Calculated properties

Formula  Space group  System  Theory  Remark  Result
monoclinic (P21/c) Hf0.5Zr0.5O2 with La on 6.25% of the cation sites and Cl on 3.12% of the anion sites  -  stress-free, one quasi-random Hf15Zr15La2O62Cl2 cell  r²SCAN+rVV10  -  β angle 98.5 degrees; cell volume divided by the number of cation sites 35.61 Å3
amorphous In-Ga-Zn oxide (In:Ga:Zn = 5:1:3)  -  O atom (bonded to 2 In and 1 Ga; to 3 In and 1 Ga without the defect; 2.78 Å from the defect) at an O vacancy with one H 2.5 Å away (charge -1; as H on metal; the missing O was bonded to 3 In and 1 Zn; the metals nearest to the vacant site are In at 1.6 Å, In at 1.8 Å, Zn at 2.7 Å, In at 2.7 Å and In at 3.3 Å)  LAK on r²SCAN geometries  such values missed their lab check; a learned potential made the glass; metals trap two of the electrons, and in HSE06 such forms are almost never as stable as charge +1  ¹⁷O QCC (C_Q) 4.61 MHz
monoclinic HfO2  P21/c  Sn on Hf's site next to interstitial N, charge 0, spin 1/2, about C1 symmetry, nucleus: N with 1 O at 1.32 Å, 1 Sn at 2.09 Å and 2 Hf at 2.25 to 2.41 Å, part of the defect and with the most spin  HSE06  -  a_iso(¹⁴N) 18.6 MHz; nitrogen-14 anisotropic hyperfine parameter (A∥ − a)/2 28.9 MHz; Voronoi atomic spin population ρ 0.539 electrons; integrated s spin density inside the atomic PAW sphere 0.013 electrons; integrated p spin density inside the atomic PAW sphere 0.360 electrons
gaseous La(OEt)3  -  name: triethoxolanthanum  ωB97M-V without VV10//ωB97X-D3(BJ)  -  permanent dipole moment (PDM) 2.73 D
hexagonal La2O3  P-3m1  interstitial O next to interstitial O, charge -1, spin 1/2, about C1 symmetry, nucleus: La with 7 O at 2.32 to 2.78 Å, 4.81 Å from the atom with the most spin  HSE06  this charge is never the stable one; the isotropic part lacks core polarization  lanthanum-139 principal hyperfine constant closest to zero 36.4 MHz; intermediate-magnitude principal value of the ¹³⁹La hyperfine tensor 36.6 MHz; ¹³⁹La A-tensor principal component (largest in magnitude) 58.3 MHz
cubic cobalt disilicide (CoSi2)  Fm-3m, no. 225  (111) cleavage through a layer of substitutional N on Si sites, fluorite structure, N sheet at 2.05 nm⁻², i.e. 1/4 per planar primitive cell, no net charge, cut through the 1.53 Å interlayer gap, Si outermost on both fracture faces, N present before cleaving  r2SCAN  r2SCAN probably overstates the clean faces' magnetism  partial charge on nitrogen from Bader analysis -1.09 e; shortest N-Co interatomic distance 1.823 Å; elongation along the sheet normal -0.07 Å
amorphous oxide with a metal composition of In:Ga:Zn = 1:4:1  -  O atom (neighbours Ga at 1.90 Å (which has 4 O), Zn at 1.92 Å (4 O), Ga at 1.95 Å (5 O), Zn at 2.40 Å (4 O); 2.44 Å from the defect) at interstitial H (charge -1; as H on metal; nearest metals Ga at 1.7 Å, Zn at 1.9 Å, Zn at 2.6 Å, Ga at 3.1 Å and Ga at 3.3 Å)  r2SCAN  such values missed their lab check; a learned potential made the glass; usually not the lowest form at this charge  ¹⁷O QCC (C_Q) 4.56 MHz; η (EFG) 0.49
cubic nickel disilicide (NiSi2)  Fm-3m, no. 225  In_Ni  PBEsol on r²SCAN geometries  not checked against measurements  heat of solution of indium (references: bulk In and bulk Ni) 5.28 eV
N2 on O-precovered Ir(111) (9.7 O/nm²)  -  1.03 nm² of surface per periodic cell  r²SCAN+rVV10//rev-vdW-DF2  the same calculation in rev-vdW-DF2 missed its lab check on clean surfaces; the search may have missed a lower arrangement of the layer  adsorption energy ΔE_ads (exothermic negative) -0.17 eV
amorphous oxide of Ga and Zn in the atomic ratio 1:1  -  Ga atom (bonded to 4 O at 1.79 to 1.88 Å), pristine, quenched model 4  HSE06 on r²SCAN geometries  such values missed their lab check; a learned potential made the glass  ⁷¹Ga quadrupolar coupling constant C_Q 15.5 MHz
mercury-doped InP (F-43m) with a dopant concentration of 6.1×10²⁰ atoms/cm³ (3.12% of the indium replaced)  -  periodic doping, neutral charge state, lattice vectors held at pristine r2SCAN+rVV10 values, SOC off  r2SCAN  not checked against measurements  E_VBM − EF of the pure host at equal hole concentration with a homogeneous compensating background charge 0.175 eV
cubic hafnium carbide (HfC)  Fm-3m, no. 225  Si_Hf  r2SCAN  -  partial charge on silicon from Bader analysis 2.36 e; magnetic moment on the Si atom 0 μB; relaxation volume ΔV_rel -4.3 Å3; shortest Si-C interatomic distance 2.00 Å